DFT results

Within DFT (r2SCAN), MnRhZn2 in Fm-3m is found to have a magnetic moment of 0.00 μB per atom. the calcium gadolinium niobium nitride Ca3Gd2Nb5N10 in R-3m was studied in DFT (r2SCAN) (remark: the magnetic order is undecided), where its magnetic moment equals 0.67 μB per atom.